First-principles data

* hexagonal La$_2$O$_3$, interstitial phosphorus ($\mathrm{P_{i}}$) diffusion, path: the lowest for long-range travel within one plane, charge -1: HSE06 (remark: not checked against measurements) lowest principal value of the saddle's elastic dipole less the ground state's orientation average (positive if it expands the crystal) -11.3 eV, middle principal value of the saddle's elastic dipole less the ground state's orientation average (positive if it expands the crystal) -5.0 eV, highest principal value of the saddle's elastic dipole less the ground state's orientation average (positive if it expands the crystal) 11.2 eV
* zircon-type HfSiO$_4$, interstitial indium ($\mathrm{In_{i}}$) diffusion, path: the lowest for long-range travel along one line, charge +3: r2SCAN (remark: a rival form or path lies close; not checked against measurements) lowest principal value of the saddle's elastic dipole less the ground state's orientation average (positive if it expands the crystal) -21.3 eV, middle principal value of the saddle's elastic dipole less the ground state's orientation average (positive if it expands the crystal) 4.8 eV, highest principal value of the saddle's elastic dipole less the ground state's orientation average (positive if it expands the crystal) 6.6 eV
* W, diffusion of the $\mathrm{Sn_{W}}$-$\mathrm{V_{W}}$ complex, path: the lowest for long-range travel: r2SCAN (remark: the same calculation in PBEsol missed its lab check) lowest principal value of the saddle's elastic dipole less the ground state's orientation average (positive if it expands the crystal) -3.4 eV, middle principal value of the saddle's elastic dipole less the ground state's orientation average (positive if it expands the crystal) 2.1 eV, highest principal value of the saddle's elastic dipole less the ground state's orientation average (positive if it expands the crystal) 6.9 eV
* α-quartz SiO$_2$ [P3$_2$21], interstitial sulfur ($\mathrm{S_{i}}$) diffusion, path: the lowest for long-range travel along one line, charge -2: r2SCAN (remark: a rival form or path lies close; not checked against measurements) lowest principal value of the saddle's elastic dipole less the ground state's orientation average (positive if it expands the crystal) -2.5 eV, middle principal value of the saddle's elastic dipole less the ground state's orientation average (positive if it expands the crystal) 2.3 eV, highest principal value of the saddle's elastic dipole less the ground state's orientation average (positive if it expands the crystal) 2.5 eV
* CdTe, interstitial hydrogen ($\mathrm{H_{i}}$) diffusion, path: the lowest for long-range travel, charge +1: PBEsol (remark: not checked against measurements) lowest principal value of the saddle's elastic dipole less the ground state's orientation average (positive if it expands the crystal) -5.8 eV, middle principal value of the saddle's elastic dipole less the ground state's orientation average (positive if it expands the crystal) -1.4 eV, highest principal value of the saddle's elastic dipole less the ground state's orientation average (positive if it expands the crystal) -1.0 eV
* θ-TaN [P-6m2], F migration by the vacancy mechanism, path: the lowest for long-range travel within one plane, on N's site, paired with a vacancy of N: RPBE (remark: a rival form or path lies close; a doubtful electronic state; not checked against measurements) lowest principal value of the saddle's elastic dipole less the ground state's orientation average (positive if it expands the crystal) 0.7 eV, middle principal value of the saddle's elastic dipole less the ground state's orientation average (positive if it expands the crystal) 6.7 eV, highest principal value of the saddle's elastic dipole less the ground state's orientation average (positive if it expands the crystal) 11.2 eV
* bixbyite In$_2$O$_3$ [Ia$\bar{3}$], diffusion of the $\mathrm{Fe_{In}}$-$\mathrm{V_{In}}$ complex, path: the lowest for long-range travel, charge -3: HSE06 (remark: a rival form or path lies close; the supercell may bias an open shell's anisotropy; not checked against measurements) lowest principal value of the saddle's elastic dipole less the ground state's orientation average (positive if it expands the crystal) -7.5 eV, middle principal value of the saddle's elastic dipole less the ground state's orientation average (positive if it expands the crystal) 2.1 eV, highest principal value of the saddle's elastic dipole less the ground state's orientation average (positive if it expands the crystal) 5.3 eV
* 4H-SiC, interstitial platinum ($\mathrm{Pt_{i}}$) diffusion, path: the lowest for long-range travel within one plane, charge +2: r2SCAN (remark: a rival form or path lies close; not checked against measurements) lowest principal value of the saddle's elastic dipole less the ground state's orientation average (positive if it expands the crystal) -12.6 eV, middle principal value of the saddle's elastic dipole less the ground state's orientation average (positive if it expands the crystal) 3.2 eV, highest principal value of the saddle's elastic dipole less the ground state's orientation average (positive if it expands the crystal) 8.5 eV
* wurtzite AlN [P63mc], Cr migration by the interstitial mechanism, path: the lowest for long-range travel within one plane, charge +3: r2SCAN (remark: a rival form or path lies close; the supercell may bias an open shell's anisotropy; not checked against measurements) lowest principal value of the saddle's elastic dipole less the ground state's orientation average (positive if it expands the crystal) -3.1 eV, middle principal value of the saddle's elastic dipole less the ground state's orientation average (positive if it expands the crystal) 7.6 eV, highest principal value of the saddle's elastic dipole less the ground state's orientation average (positive if it expands the crystal) 10.5 eV
* fcc Ir [Fm-3m], He migration by the interstitial mechanism, path: the lowest for long-range travel: r2SCAN (remark: the same calculation in PBEsol missed its lab check) lowest principal value of the saddle's elastic dipole less the ground state's orientation average (positive if it expands the crystal) -9.1 eV, middle principal value of the saddle's elastic dipole less the ground state's orientation average (positive if it expands the crystal) -0.1 eV, highest principal value of the saddle's elastic dipole less the ground state's orientation average (positive if it expands the crystal) 13.9 eV
* BN [F$\bar{4}$3m], interstitial fluorine ($\mathrm{F_{i}}$) diffusion, path: the lowest for long-range travel, charge +1: DD-r²SCAN (remark: depends on the cell's size; not checked against measurements) lowest principal value of the saddle's elastic dipole less the ground state's orientation average (positive if it expands the crystal) -15.1 eV, middle principal value of the saddle's elastic dipole less the ground state's orientation average (positive if it expands the crystal) 13.9 eV, highest principal value of the saddle's elastic dipole less the ground state's orientation average (positive if it expands the crystal) 22.3 eV
* GaN, interstitial oxygen ($\mathrm{O_{i}}$) diffusion, path: the lowest for long-range travel within one plane, charge 0: HSE06 (remark: a rival form or path lies close; not checked against measurements) lowest principal value of the saddle's elastic dipole less the ground state's orientation average (positive if it expands the crystal) -9.4 eV, middle principal value of the saddle's elastic dipole less the ground state's orientation average (positive if it expands the crystal) 2.2 eV, highest principal value of the saddle's elastic dipole less the ground state's orientation average (positive if it expands the crystal) 6.2 eV
* Si, interstitial lithium ($\mathrm{Li_{i}}$) diffusion, path: the lowest for long-range travel, charge +1: r2SCAN (remark: this method missed its lab check) lowest principal value of the saddle's elastic dipole less the ground state's orientation average (positive if it expands the crystal) -0.7 eV, middle principal value of the saddle's elastic dipole less the ground state's orientation average (positive if it expands the crystal) 2.9 eV, highest principal value of the saddle's elastic dipole less the ground state's orientation average (positive if it expands the crystal) 2.9 eV
* rhombohedral LaAlO$_3$ [R$\bar{3}$c], interstitial chlorine ($\mathrm{Cl_{i}}$) diffusion, path: the lowest for long-range travel, charge +1: r2SCAN (remark: rough, as the host's stress is far from linear; a rival form or path lies close; depends on the cell's size; not checked against measurements) lowest principal value of the saddle's elastic dipole less the ground state's orientation average (positive if it expands the crystal) -9.2 eV, middle principal value of the saddle's elastic dipole less the ground state's orientation average (positive if it expands the crystal) -5.7 eV, highest principal value of the saddle's elastic dipole less the ground state's orientation average (positive if it expands the crystal) 14.5 eV
* wurtzite ZnO [P63mc], Co migration by the interstitial mechanism, path: the lowest for long-range travel within one plane, charge +2: HSE06 (remark: a rival form or path lies close; the supercell may bias an open shell's anisotropy; a doubtful electronic state; not checked against measurements) lowest principal value of the saddle's elastic dipole less the ground state's orientation average (positive if it expands the crystal) 4.1 eV, middle principal value of the saddle's elastic dipole less the ground state's orientation average (positive if it expands the crystal) 6.0 eV, highest principal value of the saddle's elastic dipole less the ground state's orientation average (positive if it expands the crystal) 10.4 eV
* ordered Hf$_{0.5}$Zr$_{0.5}$O$_2$ [Pc], interstitial carbon ($\mathrm{C_{i}}$) diffusion, an ordered alloy, path: the lowest for long-range travel along one line, charge +4: r2SCAN (remark: a rival form or path lies close; not checked against measurements) lowest principal value of the saddle's elastic dipole less the ground state's orientation average (positive if it expands the crystal) -10.4 eV, middle principal value of the saddle's elastic dipole less the ground state's orientation average (positive if it expands the crystal) -8.1 eV, highest principal value of the saddle's elastic dipole less the ground state's orientation average (positive if it expands the crystal) 6.0 eV